| formula | symmetry | case | functional | result |
|---|---|---|---|---|
| SrHg(SCN)4 | I222 | gap: HSE06, wavelength: 589, thickness: 500 | r2SCAN with independent particles and HSE06's gap | electronic permittivity by independent particles 3.73 |
| GeAs (germanium arsenide) | P2/m, #10 | - | r2SCAN with independent particles and optB86b-vdW's gap | electronic permittivity by independent particles 13.27; spread of the onset of absorption between polarisations 0.29 eV |
| KCuThTeS$_{2}$ | Cmcm, #63 | gap: HSE06, wavelength: 589, thickness: 500 | r2SCAN with independent particles and HSE06's gap | electronic permittivity by independent particles 5.68 |
| KAu3Te2 | P-3m1 | - | r2SCAN+rVV10 with independent particles and HSE06's gap | electronic permittivity by independent particles 8.29; spread of the onset of absorption between polarisations 0.60 eV; limiting solar efficiency of a film 30 nm thick 7.4 %; absorption coefficient at 589 nm 8.63 per μm |